h-BN (P63/mmc), Al on B's site next to Be on B's site, at the measured lattice, charge -1, atom: Be with 3 N at 1.55 to 1.62 Å, part of the defect
functional: HSE06 ΔSCF on r²SCAN geometries
remark: such values missed their lab check, which had only other elements
core-level Be 1s binding-energy shift (relative to Be on B's site at charge -1): 1.07 eV